DFT results

We ran SevenNet-0 (machine-learned potential) on neutral V_Hf (4-fold site) in SnHfS3Te (space group Cm) (24-atom supercell, elemental reference states) (remark: doubtful: it includes the strain energy of another functional's geometry) and found that its defect formation enthalpy ΔHf is 5.06 eV. We ran r2SCAN on neutral Sc_Sb (site 1 of 2) in Sc4Sb2PS (space group P2/m) (32-atom supercell, elemental reference states) and found that its defect formation enthalpy ΔHf is 4.38 eV.